CO(a) → C(a) + O(a) step on a Mo₅Si₃(110) slab with Si termination by harmonic transition-state theory on rev-vdW-DF2 (remark: this method missed its lab check on barriers; the surface itself rearranges; a much lower path may exist) -> decadic logarithm of the forward rate coefficient in s⁻¹ at 200 °C -8.4, decadic logarithm of the forward rate coefficient in s⁻¹ at 300 °C -4.9, decadic logarithm of the forward rate coefficient in s⁻¹ at 400 °C -2.4, common logarithm of the rate constant of the back reaction in s⁻¹ per site, at 300 °C and unit coverages -5.3, log10 of the reactive sticking coefficient at 300 °C -6.8
decomposition of surface-bound SiC into carbon and Si adatoms on Mo(110) by harmonic transition-state theory on RPBE//rev-vdW-DF2 -> decadic logarithm of the forward rate coefficient in s⁻¹ at 200 °C 9.8, decadic logarithm of the forward rate coefficient in s⁻¹ at 300 °C 10.4, decadic logarithm of the forward rate coefficient in s⁻¹ at 400 °C 10.8, common logarithm of the rate constant of the back reaction in s⁻¹ per site, at 300 °C and unit coverages 8.3
the reaction AlHCl2* → AlHCl* + Cl* on Al/Co-terminated CoAl(110) by harmonic transition-state theory on RPBE//rev-vdW-DF2 -> decadic logarithm of the forward rate coefficient in s⁻¹ at 200 °C 10.4, decadic logarithm of the forward rate coefficient in s⁻¹ at 300 °C 10.7, decadic logarithm of the forward rate coefficient in s⁻¹ at 400 °C 11.0, common logarithm of the rate constant of the back reaction in s⁻¹ per site, at 300 °C and unit coverages 9.5, log10 of the reactive sticking coefficient at 300 °C 0.0
surface reaction Ir(C₂H₅)(CO)₃(ads) + H(ads) → Ir(CO)₃(ads) + C₂H₆(ads) on Ir(111) by harmonic transition-state theory on rev-vdW-DF2 (remark: this method missed its lab check on barriers; a ligand is bound by another atom than usual; the barrier may be far too high, as the path may not begin at the reactant's lowest pose; only an estimate, as no saddle converged) -> log10 k_fwd (s⁻¹ per site, unit coverages) at 200 °C 1.2, log10 k_fwd (s⁻¹ per site, unit coverages) at 300 °C 3.4, log10 k_fwd (s⁻¹ per site, unit coverages) at 400 °C 4.9
CH₃CCHCCH₂(ads) → CH₂CCHCCH₂(ads) + H(ads) on Al-terminated θ-phase CuAl₂(001) by harmonic transition-state theory on RPBE//rev-vdW-DF2 -> decadic logarithm of the forward rate coefficient in s⁻¹ at 200 °C 1.4, decadic logarithm of the forward rate coefficient in s⁻¹ at 300 °C 3.3, decadic logarithm of the forward rate coefficient in s⁻¹ at 400 °C 4.7, common logarithm of the rate constant of the back reaction in s⁻¹ per site, at 300 °C and unit coverages 8.9
the reaction ring-C6* → chain-C6* on Si-terminated IrSi(011) (axes b < a < c), chain-C6: a chain of bare carbon atoms, ring-C6: a ring of bare carbon atoms by harmonic transition-state theory on RPBE//rev-vdW-DF2 -> decadic logarithm of the forward rate coefficient in s⁻¹ at 200 °C 5.1, decadic logarithm of the forward rate coefficient in s⁻¹ at 300 °C 6.7, decadic logarithm of the forward rate coefficient in s⁻¹ at 400 °C 7.7, log10 k_r (s⁻¹) for the reverse reaction at 300 °C -0.2
surface reaction CH₃C(CH₃)N_ads → CH₃C(CH₂)N_ads + H_ads on NiSi(111), Ni/Si termination by harmonic transition-state theory on RPBE//rev-vdW-DF2 -> decadic logarithm of the forward rate coefficient in s⁻¹ at 200 °C 5.5, decadic logarithm of the forward rate coefficient in s⁻¹ at 300 °C 6.9, decadic logarithm of the forward rate coefficient in s⁻¹ at 400 °C 7.9, common logarithm of the rate constant of the back reaction in s⁻¹ per site, at 300 °C and unit coverages 2.8
dissociation step *Ti(NH₂)(HF)F₂ → *Ti(NH₂)F₂ + *HF on the (100) facet of TiN terminated by both N and Ti by harmonic transition-state theory on r2SCAN+rVV10//rev-vdW-DF2 (remark: the same calculation in rev-vdW-DF2 missed its lab check on barriers; freeing the products takes more than this barrier; a reactant or product has no intact minimum) -> decadic logarithm of the forward rate coefficient in s⁻¹ at 200 °C 10.2, decadic logarithm of the forward rate coefficient in s⁻¹ at 300 °C 10.7, decadic logarithm of the forward rate coefficient in s⁻¹ at 400 °C 11.1
reaction NO* → N* + O* on Mo/Si-terminated tetragonal MoSi2(110) by harmonic transition-state theory on RPBE//rev-vdW-DF2 -> decadic logarithm of the forward rate coefficient in s⁻¹ at 200 °C 12.8, decadic logarithm of the forward rate coefficient in s⁻¹ at 300 °C 12.8, decadic logarithm of the forward rate coefficient in s⁻¹ at 400 °C 12.9, common logarithm of the rate constant of the back reaction in s⁻¹ per site, at 300 °C and unit coverages -9.3
reaction Ta((CH3)3CN)(N(CH3)2)3(NH3)* → Ta((CH3)3CN)(N(CH3)2)3(NH2)* + H* on N-terminated ε-TaN(10-11) by harmonic transition-state theory on r2SCAN+rVV10//rev-vdW-DF2 (remark: the same calculation in rev-vdW-DF2 missed its lab check on barriers; further bonds break past the saddle) -> decadic logarithm of the forward rate coefficient in s⁻¹ at 200 °C 10.6, decadic logarithm of the forward rate coefficient in s⁻¹ at 300 °C 11.1, decadic logarithm of the forward rate coefficient in s⁻¹ at 400 °C 11.4, common logarithm of the rate constant of the back reaction in s⁻¹ per site, at 300 °C and unit coverages -6.6
reaction Rh(CH2CHCHCH2)(Cp)* → Rh(CH2CHCHCH2)* + (Cp)* on Rh(111) by harmonic transition-state theory on RPBE//rev-vdW-DF2 (remark: the saddle has no imaginary mode on a rigid slab) -> decadic logarithm of the forward rate coefficient in s⁻¹ at 200 °C 12.6, decadic logarithm of the forward rate coefficient in s⁻¹ at 300 °C 12.6, decadic logarithm of the forward rate coefficient in s⁻¹ at 400 °C 12.5, common logarithm of the rate constant of the back reaction in s⁻¹ per site, at 300 °C and unit coverages 8.4, log10 of the reactive sticking coefficient at 300 °C -0.3
ScCp2Cl* + AlH₃* → ScCp2* + AlH₃Cl* on the Al/Sc-terminated Al₃Sc(111) surface by harmonic transition-state theory on r2SCAN+rVV10//rev-vdW-DF2 (remark: the same calculation in rev-vdW-DF2 missed its lab check on barriers; a lower path, on which other bonds change too, may exist; only an estimate, as no saddle converged) -> log10 k_fwd (s⁻¹ per site, unit coverages) at 200 °C 5.3, log10 k_fwd (s⁻¹ per site, unit coverages) at 300 °C 6.5, log10 k_fwd (s⁻¹ per site, unit coverages) at 400 °C 7.4, common logarithm of the rate constant of the back reaction in s⁻¹ per site, at 300 °C and unit coverages 10.5
splitting of chemisorbed AlBrCl₂ into adsorbed AlBrCl and a chlorine adatom on Al-terminated Al₃Ti(110) by harmonic transition-state theory on optB88-vdW//rev-vdW-DF2 (remark: the same calculation in rev-vdW-DF2 missed its lab check on barriers) -> decadic logarithm of the forward rate coefficient in s⁻¹ at 200 °C 10.3, decadic logarithm of the forward rate coefficient in s⁻¹ at 300 °C 10.8, decadic logarithm of the forward rate coefficient in s⁻¹ at 400 °C 11.1, common logarithm of the rate constant of the back reaction in s⁻¹ per site, at 300 °C and unit coverages 11.9, log10 of the reactive sticking coefficient at 300 °C 0.0
the reaction SiHCl* → SiH* + Cl* on Si-terminated C49-TiSi2(021) (axes a < c < b) by harmonic transition-state theory on r2SCAN+rVV10//rev-vdW-DF2 (remark: the same calculation in rev-vdW-DF2 missed its lab check on barriers) -> decadic logarithm of the forward rate coefficient in s⁻¹ at 200 °C 8.7, decadic logarithm of the forward rate coefficient in s⁻¹ at 300 °C 9.4, decadic logarithm of the forward rate coefficient in s⁻¹ at 400 °C 9.9, common logarithm of the rate constant of the back reaction in s⁻¹ per site, at 300 °C and unit coverages 3.7
reaction Ir(CH₃NC(CH₃)NCH₂)* → Ir* + CH₃NC(CH₃)NCH₂* on Al/Ir-terminated IrAl(110) by harmonic transition-state theory on optB88-vdW//rev-vdW-DF2 (remark: the same calculation in rev-vdW-DF2 missed its lab check on barriers; the barrier may be too low, as DFT didn't follow the whole path) -> decadic logarithm of the forward rate coefficient in s⁻¹ at 200 °C 3.5, decadic logarithm of the forward rate coefficient in s⁻¹ at 300 °C 5.2, decadic logarithm of the forward rate coefficient in s⁻¹ at 400 °C 6.4, common logarithm of the rate constant of the back reaction in s⁻¹ per site, at 300 °C and unit coverages 4.6
the reaction Co(CH3CH(CH2)NC(CH3)NCH(CH3)CH3)(iPr-amd)* → Co(iPr-amd)* + CH3CH(CH2)NC(CH3)NCH(CH3)CH3* on Co(0001), iPr-amd: N,N'-diisopropylacetamidinate by harmonic transition-state theory on r2SCAN+rVV10//rev-vdW-DF2 (remark: the same calculation in rev-vdW-DF2 missed its lab check on barriers; its magnetic state may differ from rev-vdW-DF2's; the barrier may be far too high, as the path may not begin at the reactant's lowest pose; no saddle was found on the path) -> decadic logarithm of the forward rate coefficient in s⁻¹ at 200 °C 0.9, decadic logarithm of the forward rate coefficient in s⁻¹ at 300 °C 3.3, decadic logarithm of the forward rate coefficient in s⁻¹ at 400 °C 5.0, common logarithm of the rate constant of the back reaction in s⁻¹ per site, at 300 °C and unit coverages -0.5